Computed values

Within r²SCAN+rVV10, RbKAgAs (Ama2) is found to have an electron DOS effective mass of 0.64 mₑ, a conduction band effective density of states N_c at 300 K of 1.3e+19 per cm³, a splitting between the lowest and second-lowest conduction bands of 0.04 eV, a m_h of 3.8 mₑ, a hole density-of-states effective mass of 6.0 mₑ and a valence band effective density of states N_v at 300 K of 3.7e+20 per cm³.
pyrochlore Yb2Ge2O7 was studied in DFT (r2SCAN), where its electron DOS effective mass equals 6.6 mₑ, its conduction band effective density of states N_c at 300 K equals 4.2e+20 per cm³, its separation between the lowest conduction band and the next one of the same spin equals 0.03 eV, its separation between the spin-up and spin-down conduction band minima equals 2.97 eV, its m_h equals 24 mₑ and its hole density-of-states effective mass equals 15 mₑ.
Within DFT (r2SCAN), SrSi(BO3)2 (R-3) is found to have an electron DOS effective mass of 2.1 mₑ, a conduction band effective density of states N_c at 300 K of 7.5e+19 per cm³, a splitting between the lowest and second-lowest conduction bands of 0.67 eV, a m_h of 2.9 mₑ, a hole density-of-states effective mass of 12 mₑ and a valence band effective density of states N_v at 300 K of 1.1e+21 per cm³.
K2Na2P4O12·2H2O (P-1, triclinic) was studied in DFT (r2SCAN), where its electron DOS effective mass equals 0.54 mₑ, its conduction band effective density of states N_c at 300 K equals 9.8e+18 per cm³, its splitting between the lowest and second-lowest conduction bands equals 1.09 eV, its m_h equals 48 mₑ, its hole density-of-states effective mass equals 13 mₑ and its valence band effective density of states N_v at 300 K equals 1.2e+21 per cm³.
Tl2VBr5 (Cmcm) was studied in r²SCAN+U+rVV10, where its electron DOS effective mass equals 15 mₑ, its conduction band effective density of states N_c at 300 K equals 1.5e+21 per cm³, its separation between the lowest conduction band and the next one of the same spin equals 0.00 eV, its m_h equals 2.3 mₑ, its hole density-of-states effective mass equals 2.8 mₑ and its valence band effective density of states N_v at 300 K equals 1.2e+20 per cm³.
Within DFT (r2SCAN), PbFePtO6 (P-3, trigonal) is found to have an electron DOS effective mass of 0.97 mₑ, a conduction band effective density of states N_c at 300 K of 2.4e+19 per cm³, a separation between the lowest conduction band and the next one of the same spin of 0.62 eV, a m_h of 5.3 mₑ, a hole density-of-states effective mass of 14 mₑ and a valence band effective density of states N_v at 300 K of 1.3e+21 per cm³.
Within r²SCAN+U+rVV10, Cs2VBr4F2 (C2/m, monoclinic) is found to have an electron DOS effective mass of 12 mₑ, a conduction band effective density of states N_c at 300 K of 1.1e+21 per cm³, a separation between the lowest conduction band and the next one of the same spin of 0.00 eV, a m_h of 2.3 mₑ, a hole density-of-states effective mass of 4.8 mₑ and a valence band effective density of states N_v at 300 K of 2.6e+20 per cm³.
Within DFT (r2SCAN), KSb(CO3)2 (C2/c, monoclinic) is found to have an electron DOS effective mass of 6.9 mₑ, a conduction band effective density of states N_c at 300 K of 4.6e+20 per cm³, a splitting between the lowest and second-lowest conduction bands of 0.22 eV, a m_h of 3.5 mₑ, a hole density-of-states effective mass of 6.3 mₑ and a valence band effective density of states N_v at 300 K of 3.9e+20 per cm³.